Calculations on C4H12Br4FeP (space group F-43m, cubic) (pressure: 0.5 GPa) with r2SCAN+D3(BJ) yield a reciprocal of the direction-averaged inverse hole effective mass of 1.070 m_e and a largest local magnetic moment (spin contribution) of 3.851 μ_B.

With r2SCAN, we obtain for Sn2Pb3Se2Te3 (space group Imm2) a reciprocal of the direction-averaged inverse hole effective mass of 0.080 m_e.

With r2SCAN, we obtain for Li2ZnGeS4 (space group Pmn2_1, orthorhombic) a reciprocal of the direction-averaged inverse hole effective mass of 0.855 m_e.

Calculations on C2H7N3O2 (space group P-1, triclinic) with r2SCAN+D4 (remark: doubtful) yield a reciprocal of the direction-averaged inverse hole effective mass of 3.511 m_e.

Calculations on Ag2Ga2Se3S (space group Fmm2, orthorhombic) (at the lattice parameters of In2Ga2Se3S) with r2SCAN (remark: doubtful: the cells may differ in a second way, such as a distortion that only some of them made, so their differences needn't come from the stated change) yield a reciprocal of the direction-averaged inverse hole effective mass of 0.970 m_e.

Calculations on C10H4Cl2N4Se4 (space group P2_1/c, monoclinic) with r2SCAN+D3(BJ) yield a reciprocal of the direction-averaged inverse hole effective mass of 1.648 m_e.

With PBEsol, we obtain for TlLi2BiCl6 (space group R-3, rhombohedral) a reciprocal of the direction-averaged inverse hole effective mass of 0.796 m_e.

Calculations on C16H8N2 (space group P-1) with TASK yield a reciprocal of the direction-averaged inverse hole effective mass of 3.266 m_e.